First-principles data

At the SevenNet-0 (machine-learned potential) level, rhombohedral AgErS2 (space group R-3m, #166) shows a volume of 21 Å³/atom.